At the rev-vdW-DF2 level, CCCH2CH2CH(O)CO adsorbed on Ir(100) shows a nearest-neighbour C_ads–Ir_surf distance of 2.01 Å, a nearest-neighbour O_ads–Ir_surf distance of 2.08 Å, a longest C–C bond in the adsorbed species of 1.57 Å and a max. C-O bond length (adsorbate) of 1.42 Å.